Computed values

r2SCAN+rVV10 predicts that In₀.₅Ga₀.₅As (110) surface, bare before adsorption, with 11.0 × 10¹⁴ Cl atoms/cm² adsorbed (1.46 nm^2 surface supercell) (remark: a rebuilt layer, which a real surface needn't reach; the alloy is an ordered stand-in) has a Bader charge before modification (mean), lifted surface Ga bonded to 2 added Cl of 0.67 e, a mean Bader charge of lifted surface Ga bonded to 2 Cl from the added atoms, after modification of 1.19 e, an avg. Ga–As backbond length, pre-modification (only bonds left intact, raised surface Ga with 2 added Cl attached) of 2.431 Å and a Ga–As bond length following modification, averaged over the intact back bonds of raised surface Ga bonded to 2 added Cl of 2.497 Å.

r2SCAN+rVV10 gives initially bare α-quartz SiO2(0001), closed by siloxane bridges, after replacing 7.0 O per nm² by S (1.44 nm^2 surface supercell) an avg. Bader partial charge prior to modification, surface Si binding 1 added S of 3.35 e, a mean net atomic charge (Bader) after modification, surface Si with 1 added S neighbors of 3.24 e, a d_bb(Si–O), mean over intact back bonds, before modification, surface Si bonded to 1 added S of 1.612 Å and a mean Si–O back-bond length after modification, intact back bonds of surface Si bonded to 1 added S of 1.619 Å.

r2SCAN+rVV10 predicts that sulfur-modified NiSi(010) (initially bare, 0.9 adsorbed S/nm², Pnma indexing with b as the smallest lattice constant) (1.13 nm^2 surface supercell) (remark: a rebuilt layer, which a real surface needn't reach; the starting surface has a lower form) has an avg. Bader partial charge prior to modification, surface Ni binding 1 added S of -0.28 e, a mean net atomic charge (Bader) after modification, surface Ni with 1 added S neighbors of -0.32 e, a d_bb(Ni–Si), mean over intact back bonds, before modification, surface Ni bonded to 1 added S of 2.323 Å and a mean Ni–Si back-bond length after modification, intact back bonds of surface Ni bonded to 1 added S of 2.278 Å.

r2SCAN+rVV10 gives 4H-SiC(0001̄) with one H per top C atom, after an uptake of 4.1 H nm⁻² (0.98 nm^2 surface supercell) (remark: a rebuilt layer, which a real surface needn't reach; on the hexagonally stacked one of this polytype's two terraces) an avg. Bader partial charge prior to modification, surface Si binding 1 added H of 2.91 e, a mean net atomic charge (Bader) after modification, surface Si with 1 added H neighbors of 2.85 e, a d_bb(Si–C), mean over intact back bonds, before modification, surface Si bonded to 1 added H of 1.873 Å and a mean Si–C back-bond length after modification, intact back bonds of surface Si bonded to 1 added H of 1.897 Å.

r2SCAN+rVV10 gives Cl-substituted OH/Si(111) (one OH atop each outermost Si, 0.9 OH per nm² replaced) (1.15 nm^2 surface supercell) an avg. Bader partial charge prior to modification, surface Si binding 1 added Cl of 0.87 e, a mean net atomic charge (Bader) after modification, surface Si with 1 added Cl neighbors of 0.48 e, a starting mean length of the surviving Si–Si back bonds at surface Si to which 1 added Cl will be bonded of 2.351 Å and a mean Si–Si back-bond length after modification, intact back bonds of surface Si bonded to 1 added Cl of 2.345 Å.

r2SCAN+rVV10 predicts that bare Mo(211) following sulfur adsorption, 12.4 × 10¹⁴ cm⁻² S added (0.97 nm^2 surface supercell) (remark: a rebuilt layer, which a real surface needn't reach; r2SCAN+rVV10's magnetism here may be an artefact) has an avg. Bader partial charge prior to modification, surface Mo binding 1 added S of 0.07 e, a mean net atomic charge (Bader) after modification, surface Mo with 1 added S neighbors of 0.18 e, a starting mean length of the surviving Mo–Mo back bonds at surface Mo to which 1 added S will be bonded of 2.714 Å and a mean Mo–Mo back-bond length after modification, intact back bonds of surface Mo bonded to 1 added S of 2.719 Å.

r2SCAN+rVV10 gives initially bare tetragonal SrTiO3(001), SrO-ended, after replacing 7.4 O per nm² by S (1.21 nm^2 surface supercell) (remark: a rebuilt layer, which a real surface needn't reach) an avg. Bader partial charge prior to modification, surface Sr binding 4 added S of 1.61 e, a mean net atomic charge (Bader) after modification, surface Sr with 4 added S neighbors of 1.52 e, a d_bb(Sr–O), mean over intact back bonds, before modification, surface Sr bonded to 4 added S of 2.623 Å and a mean Sr–O back-bond length after modification, intact back bonds of surface Sr bonded to 4 added S of 2.753 Å.

r2SCAN+rVV10 gives hydroxylated MgO(111) with 6.6 of its 13.1 bridging OH groups per nm² replaced by Br (0.92 nm^2 surface supercell) (remark: a rebuilt layer, which a real surface needn't reach) a Bader charge before modification (mean), lifted surface Mg bonded to 4 added Br of 1.75 e and a mean Bader charge of lifted surface Mg bonded to 4 Br from the added atoms, after modification of 1.69 e.

r2SCAN+rVV10 gives 16.4 O atoms nm⁻² on initially bare CoSi₂(111) ending in a Si-Co-Si trilayer (1.10 nm^2 surface supercell) (remark: a rebuilt layer, which a real surface needn't reach; the slab may be too thin) an avg. Bader partial charge prior to modification, surface Si binding 1 added O of 0.57 e, a mean net atomic charge (Bader) after modification, surface Si with 1 added O neighbors of 1.26 e, a d_bb(Si–Co), mean over intact back bonds, before modification, surface Si bonded to 1 added O of 2.302 Å and a mean Si–Co back-bond length after modification, intact back bonds of surface Si bonded to 1 added O of 2.311 Å.

r2SCAN+rVV10 gives HCl/hydroxylated Y₂O₃(111) (bixbyite, 2.1 HCl per nm² adsorbed on a surface with 3.1 bridging OH per nm²) (1.94 nm^2 surface supercell) (remark: a rebuilt layer, which a real surface needn't reach) an avg. Bader partial charge prior to modification, surface O binding 1 added H of -1.47 e, a mean net atomic charge (Bader) after modification, surface O with 1 added H neighbors of -1.36 e, a d_bb(O–Y), mean over intact back bonds, before modification, surface O bonded to 1 added H of 2.235 Å and a mean O–Y back-bond length after modification, intact back bonds of surface O bonded to 1 added H of 2.451 Å.

r2SCAN+rVV10 gives GaN(0001), with OH on three in four of the top Ga atoms and H2O on the rest, after adsorbing 1.9 HF per nm² (1.05 nm² cell) (remark: a rebuilt layer, which a real surface needn't reach; the polar slab has an unscreened field; the starting surface has a lower form) a Bader charge before modification (mean), lifted surface Ga bonded to 1 added F of 1.74 e, a mean Bader charge of lifted surface Ga bonded to 1 F from the added atoms, after modification of 2.06 e, an avg. Ga–N backbond length, pre-modification (only bonds left intact, raised surface Ga with 1 added F attached) of 1.945 Å and a Ga–N bond length following modification, averaged over the intact back bonds of raised surface Ga bonded to 1 added F of 2.070 Å.

r2SCAN+rVV10 gives Ge(111), each top Ge atom capped by one H, after adsorption of 6.4 H nm⁻² (1.25 nm^2 surface supercell) (remark: a rebuilt layer, which a real surface needn't reach) a Bader charge before modification (mean), lifted surface Ge bonded to 2 added H of 0.31 e and a mean Bader charge of lifted surface Ge bonded to 2 H from the added atoms, after modification of 0.97 e.